clean (100)-oriented TiN surface, C atom (bonded to 2 C and S) of intact adsorbed PhSH, coverage 0.86 per nm² / r2SCAN ΔSCF on r2SCAN+rVV10 geometries (remark: its lab check passed, but had no case like this) / core-level C 1s binding energy (from the Fermi level, calibrated to one measured line): 285.72 eV
Langmuir–Hinshelwood step acac(a) + H₂O(a) → Hacac(a) + OH(a) over Ru(101̄1), Hacac: acetylacetone (enol), acac: acetylacetonate / rev-vdW-DF2 (remark: this method missed its lab check; the saddle is mainly another motion than the bond's breaking) / activation barrier from the separately adsorbed reactants: 0.56 eV
gaseous CF3CH2OH, name: 2,2,2-trifluoroethanol / r2SCAN-D4//ωB97X-D3(BJ) / adiabatic ionization energy: 10.59 eV
diamond cubic Si (Fd-3m), interstitial W, net spin 1 μB at charge +1 and 0 μB at charge 0 / DD-r2SCAN (remark: from an extrapolated curve; such barriers missed their lab check, and real ones can be far lower) / classical capture barrier from the configuration-coordinate curves (hole capture at charge 0): 0.21 eV
Y-doped polar orthorhombic HfO₂ (Pca2₁) with Y on 6.25% of cation sites and charge-compensating vacancies on 1.56% of O sites, (001) film at +3% biaxial strain, one quasi-random Hf30Y2O63 cell, single domain, axis 1 the long one and 3 along the polarization as counted from fluorite / GGA-PBEsol (remark: not checked against measurements) / elastic constant C44: 76 GPa / elastic constant C55: 37 GPa / elastic constant C66: 82 GPa
the reaction HCOO* → CO2* + H* on Ir(111) precovered with 13.6 F per nm², 1.03 nm² cell / RPBE//rev-vdW-DF2 (remark: not checked against measurements) / reaction energy (each species adsorbed separately): 0.02 eV
a free-standing (011) film of 12 cation layers cut from polar orthorhombic (Pca21) ZrO2, polar axis c, with 1 × (OH⁻ added on the positive face and H⁺ added on the negative face) per 38 Å² cell / PBEsol on r2SCAN+rVV10 geometries (remark: not checked against measurements) / surface energy (mean of both faces, relative to the crystal and free H2O at 0 K): 1.05 J/m2 / energy relative to the bulk monoclinic (P21/c) phase and free H2O at 0 K: 259.3 meV per cation / energy of the crystal that it was cut from relative to the bulk monoclinic (P21/c) phase: 52.3 meV per cation
alpha-Al2O3 (R-3c), Si on Al's site next to a vacancy of Al, charge -1, spin 1/2, about C1 symmetry, nucleus: O with 3 Al at 1.77 to 1.84 Å, 2.7 Å from the atom with the most spin / HSE06 hybrid DFT / net p spin on the atom (in its PAW sphere): 0.022 electrons